DFT results

- Mg3Pd12Zn (space group P4/mmm): r2SCAN plasma frequency 5.09 eV, Fermi velocity v_F (rms) 3.95 ×10⁵ m/s, ρ_0λ product 9.26 ×10⁻¹⁶ Ω m², smallest principal plasma frequency 4.90 eV, largest principal plasma frequency 5.18 eV, ρ × λ (best axis) 9.04 ×10⁻¹⁶ Ω m²
- K2Au2NpTe4 (space group C2/m, No. 12): r2SCAN+rVV10 volume 31 Å³ per atom